Computed values

We ran SevenNet-0 (machine-learned potential) on Pd4RuTa (F-43m) (remark: without LO-TO splitting) and found that its highest optical phonon frequency at Γ is 377 1/cm.
We ran WC on AuBGeS4 (I-4) (keeping the AgBGeS4 lattice) (remark: doubtful) and found that its electron effective mass m* is 0.24 m_0.